First-principles data

At the BEEF-vdW level, the (100) facet of CuPdSrGe₂ (I-4m2) (8.6-Å-thick slab) shows a DOS within ~0.2 eV of E_F of 0.620 states/eV per atom.
According to PBEsol, Te-site P in Cu₃MoTe₄ (P-43m) (site fraction 1/16) has an energy of substitution of -0.42 eV.
At the HISS level, a slab model of the (010) surface of InBi₂SbTe₆ (slab thickness of about 10 Å, surface indexed in the ordered cell) shows a calculated band gap E_g of 0.00 eV.
At the PBEsol level, a neutral Cu vacancy in Al₃CuNiRu (P3m1) (36-site supercell) shows a DOS within ~0.4 eV of E_F of 0.460 states/eV per atom.
At the HSEsol level, Nb2In (P21/m) (remark: doubtful: the average over energy may be far from the value at the Fermi level itself, and can even change the other way) shows a DOS within ~0.4 eV of E_F of 0.482 states/eV per atom.
At the r2SCAN level, Co-site Pd (site 2 of 2) in orthorhombic Co₂Si (site fraction 1/16) shows a DOS within ~0.4 eV of E_F of 0.601 states/eV per atom, a spin polarization near the Fermi level of -32.42 %, a net spin magnetic moment per cell of 11.76 μB and a largest atomic spin magnetic moment of 1.204 μB.
At the r2SCAN level, the (11-20) facet of In₂Pt₄YCa (P-6m2) (9.1-Å-thick slab) shows a surface energy γ of 1.20 J/m2.
According to SevenNet-l3i5 (machine-learned potential), a neutral As vacancy in YAsTe (P4/nmm) (vs. pure elements, 48 atoms/cell) has an E_f of 1.22 eV.